Calculated properties

r2SCAN meta-GGA gives Sn substituting for Ni at the Σ3 (112)[1-10] symmetric tilt grain boundary in CsCl-type NiAl (1.24 solute atoms per nm²) a minimum Sn-Ni distance of 2.48 Å, a minimum Sn-Al distance of 2.63 Å, a Bader charge of the Sn solute of -1.01 e and an expansion normal to the boundary relative to the clean boundary of 0.09 Å.